Simulation summary

HSE06 on r²SCAN geometries run on reduced-density amorphous InGaZnO4 (ρ = 4.75 g cm⁻³), O atom (bonded to 2 In and 1 Ga; to 3 In and 1 Ga without the defect; 2.63 Å from the defect) at an O vacancy holding two H (charge 0; as two H on metals; the missing O was bonded to 2 In, 1 Ga and 1 Zn; nearest metals In at 2.0 Å, Ga at 2.3 Å, In at 2.5 Å, Zn at 2.5 Å and Zn at 3.4 Å) (remark: such values missed their lab check; a learned potential made the glass) finished: ¹⁷O quadrupolar coupling constant C_Q = 5.53 MHz